DFT results

compound & symmetry & method & theoretical band gap [eV] & lab value \\
\hline
Al$_2$(CN$_2$)$_3$ & #167 & DFT-HSE06 & 4.2 & - \\
Th$_2$ReOs$_7$B$_8$ & #1 & DFT-r2SCAN & 0.0 & - \\
KBaMnFeVO$_5$(PO$_4$) & #12 & r2SCAN+U & 1.7 & - \\
Ta$_2$SiO$_7$ & #2 & r2SCAN+rVV10 & 3.8 & - \\
Ru$_2$TeO$_6$ & #136 & DFT-HSE06 & 1.4 & - \\
Li5PS4Cl2 & Amm2 & DFT-HSE06 & 3.9 & - \\
LiF & #194 & DFT-r2SCAN & 10.2 & LiF (NaCl structure, Fm-3m): band gap = 13.6 eV \\
VO$_2$ & #51 & DFT-HSE06 & 1.9 & VO2 (P21/c): band gap = 0.7 eV (300 K) \\
orthorhombic As1 Rb3 S2 Se1 Te1 & Pnma, no. 62 & DFT-HSE06 & 2.5 & - \\
CsBaSi$_2$NH$_6$F$_{22}$ & #1 & GW (G₀W₀@r2SCAN) & 10.8 & - \\
FeO & #15 & r2SCAN+U & 1.6 & - \\
CaCSbF & #6 & DFT-r2SCAN & 0.0 & - \\
RbMn$_2$AsTe & #107 & r2SCAN+rVV10 & 1.0 & - \\
BaCu$_3$SbO$_5$ & #10 & DFT-r2SCAN & 1.0 & - \\
Rb$_2$SbCl$_6$ & #123 & HSEsol & 0.7 & - \\
Tl$_2$BaTe$_2$O$_8$ & #166 & DFT-r2SCAN & 2.7 & - \\
Pt$_4$CuSb$_3$ & #55 & r2SCAN+rVV10 & 0.0 & - \\
YNbPd$_2$Se$_5$ & #143 & r2SCAN+rVV10 & 0.0 & - \\
Ca4ScAsS4 & P4/nmm & DFT-HSE06 & 0.1 & - \\
CaFeN$_2$ & #43 & DFT-r2SCAN & 0.0 & - \\
FeIn2GaO6 & Pmma & r2SCAN+U+rVV10 & 2.0 & - \\
FeSc$_2$TaS$_6$ & #162 & DFT-HSE06 & 0.4 & - \\
Ca2Bi2SiO4(PO4)2 & P1 & r2SCAN+rVV10 & 3.6 & - \\
Li$_6$ZnV$_3$O$_3$H$_6$F$_{23}$ & #146 & DFT-HSE06 & 5.8 & - \\
Mg5As2Te2 & P-3m1 & DFT-HSE06 & 1.6 & - \\
MgVSe2 & Pmma & DFT-HSE06 & 2.9 & - \\
K$_4$NbB$_3$N$_6$ & #229 & DFT-r2SCAN & 0.6 & - \\
NaTl$_3$Lu$_2$Mn$_2$Sc$_2$S$_{10}$ & #156 & DFT-HSE06 & 1.8 & - \\
RePdP$_2$ & #10 & r2SCAN+rVV10 & 0.0 & - \\
Na7BiSn2O10 & C2 & r2SCAN+rVV10 & 1.0 & - \\
Ga2NbO5 & P1 & DFT-r2SCAN & 2.9 & - \\
Pb$_2$OI$_2$ & #12 & DD-r2SCANH with spin-orbit coupling & 2.9 & - \\